{"formula": "MnFeO3(OH)", "sg": "Pc", "xc": "r²SCAN+rVV10", "largest atomic moment [μB]": 3.76, "magnetisation [T]": 0.00, "lead of parallel spins over the best other order [meV per magnetic atom]": -118.5}
{"formula": "Cr2GeO5", "sg": "#2", "xc": "r²SCAN", "density [g/cm³]": 5.07, "energy above competing phases [meV/atom]": 7, "cohesive energy [eV/atom]": 5.33}
{"formula": "PbCa3Se4", "sg": "#123", "xc": "vdW-DF-cx", "volume [Å³/atom]": 26}
{"formula": "Ni4CoO8P", "sg": "#119", "xc": "r²SCAN", "volume [Å³/atom]": 10}
{"formula": "AuPtCr2", "sg": "#123", "xc": "PBE", "net moment [μB/atom]": 0.0}
{"formula": "Nb4HfGeB2", "sg": "#140", "xc": "r²SCAN", "net moment [μB/atom]": 0.0}
{"formula": "NaZrO(AsO4)", "sg": "C2/c", "xc": "r²SCAN+rVV10", "net moment [μB/atom]": 0.0}
{"formula": "Cs4Ni2Ti2O9", "sg": "C2", "xc": "r²SCAN+U", "energy of formation [eV/atom]": -2.0}
{"formula": "GaIrEu2", "sg": "#38", "xc": "r²SCAN", "volume [Å³/atom]": 25}
{"formula": "CsAuCd2P2", "sg": "C2/m", "xc": "r²SCAN+rVV10", "volume [Å³/atom]": 27}
{"formula": "CuNaCs2Cl4", "sg": "#70", "xc": "PBE", "net moment [μB/atom]": 0.0}
{"formula": "NbOCl2", "sg": "#5", "xc": "r²SCAN+rVV10", "net moment [μB/atom]": 0.0}
{"formula": "FeAgCl3", "sg": "#63", "xc": "r²SCAN", "density [g/cm³]": 4.46, "energy above competing phases [meV/atom]": 33, "cohesive energy [eV/atom]": 3.17}
{"formula": "LuOF", "sg": "#129", "xc": "vdW-DF-cx", "density [g/cm³]": 8.93, "energy above competing phases [meV/atom]": 97}
{"formula": "AuRb2As", "sg": "#63", "xc": "HSE06 with spin-orbit coupling", "band gap by HSE06 with spin-orbit coupling [eV]": 1.51, "inversion energy by HSE06 (negative if inverted) [eV]": 1.51}
{"formula": "AlLa3", "sg": "#221", "case": "(100) surface", "xc": "r²SCAN", "surface energy [J/m2]": 0.8}